Calculated properties

monoclinic Al2 As4 Sr3 (No. 15) / DFT (r2SCAN) / static ε_r: 16
triclinic B2 Ba2 S5 (No. 1) / DFT (PBEsol) / static ε_r: 8
monoclinic Ag2 S3 Si1 (No. 9), -3% uniaxial strain parallel to [010] / DFT (r2SCAN) / static ε_r: 9
orthorhombic As1 Ca1 P1 Si1 (No. 24) / DFT (PBEsol) (remark: doubtful) / static ε_r: 24
cubic H6 Lu1 Na1 Ru1 (No. 216), under +2.25% shear between [110] and [001] / DFT (PBEsol) / static ε_r: 13
cubic Ge4 Pd3 Pt1 Ti4 (No. 215) / DFT (r2SCAN) (remark: doubtful) / static ε_r: 24
tetragonal Cu1 La2 Li1 O2 S2 (No. 115), (100) plane strained biaxially by +1.6%, remaining dimensions unchanged / DFT (r2SCAN) / static ε_r: 22
rhombohedral Be1 Cd1 Te4 Zn2 (No. 160) / DFT (PBEsol) (remark: doubtful) / static ε_r: 11
wurtzite GaP (P63mc), +1.5% biaxial strain in the (10-10) plane, other dimensions held / DFT (r2SCAN) / static ε_r: 11 [expt.: unstrained GaP (zincblende, F-43m): static permittivity 11.1 (298 K)]
tetragonal Bi2 Br1 La1 O4 (No. 123) / DFT (r2SCAN) / static ε_r: 33
chalcopyrite magnesium silicon arsenide, under +1.8% shear between [001] and [100] / DFT (r2SCAN) / static ε_r: 11
K2Ca2SbBi (P4mm) / DFT (r2SCAN) / static ε_r: 12
monoclinic Ga2 Se1 Te2 (No. 9), -1.5% (010) biaxial strain / DFT (r2SCAN) / static ε_r: 11
tetragonal F7 K3 Zn2 (No. 139), (100) plane strained biaxially by +2.4%, remaining dimensions unchanged / DFT (r2SCAN) / static ε_r: 9
trigonal Bi1 Cs1 F6 Hg1 (No. 143) / DFT (r2SCAN) / static ε_r: 19
tetragonal Cl2 Cs1 (No. 139) / r2SCAN+D4 / static ε_r: 9
K2SrCd2S4 (C2/m) / DFT (PBEsol) / static ε_r: 11
tetragonal Be2 Hg1 Mg2 S5 (No. 119), at p = 1.5 GPa / DFT (PBEsol) / static ε_r: 10
monoclinic Cd1 Ga1 In1 Se2 Te2 (No. 5), +2.4% uniaxial strain parallel to [001] / DFT (PBEsol) (remark: doubtful) / static ε_r: 12
tetragonal Ca1 N2 Sn1 (No. 122) / SOGGA (remark: doubtful) / static ε_r: 15
rhombohedral Hg1 Mg3 S3 Se1 (No. 160) / DFT (PBEsol) (remark: doubtful) / static ε_r: 9
orthorhombic Ge1 K4 P4 Si1 (No. 23) / DFT (r2SCAN) / static ε_r: 9
cadmium silicon diphosphide chalcopyrite / DFT (PBEsol) (remark: doubtful) / static ε_r: 13
BaCu2O2 (I41/amd) / DFT (r2SCAN) / static ε_r: 15